Calculated properties

Within SCAN, a 2D sheet of RhGaSe3 is found to have an ionization energy of 5.84 eV.